First-principles data

formula  case  functional  remark  imaginary vibrational frequency of F in the fixed host (lowest of three modes) [cm⁻¹]  vibrational frequency of F in the fixed host (middle of three modes) [cm⁻¹]  vibrational frequency of F in the fixed host (highest of three modes) [cm⁻¹]
additional F atom in a-Ru80P20  in one cell, at the highest saddle of the easiest endless path, with nearby atoms Ru 2.00, Ru 2.12, P 2.16 Å away  DFT-r2SCAN  a learned potential made the glass  94  298  482